DFT results

zirconium hafnium tin selenide (ZrHfSnSe₆) [No. 156]; BEEF-vdW; enthalpy of formation: -1.0 eV/atom
Pb2Sn2Se3Te [Amm2]; r2SCAN+SOC (remark: doubtful: it includes the strain energy of another functional's geometry); enthalpy of formation: -0.4 eV/atom
Sr3MoO6 [C2/m]; PBEsol+U; onset of the high-absorption region (α ≥ 10/μm): 3.257 eV; power reflection coefficient at 589 nm: 17.07 %; refractive index at a wavelength of 589 nm: 2.408; optical extinction coefficient at a wavelength of 589 nm: 0.000; refractive index at a wavelength of 193 nm: 2.491; optical extinction coefficient at a wavelength of 193 nm: 0.524
barium titanium tin oxide (Ba₂TiSnO₆) [No. 123]; DFT-r2SCAN; enthalpy of formation: -3.0 eV/atom